Simulation summary

Ni$_{2}$CuSn [Amm2] / DFT (LDA) / electronic density of states near the Fermi level (within about 0.2 eV): 0.629 states/eV per atom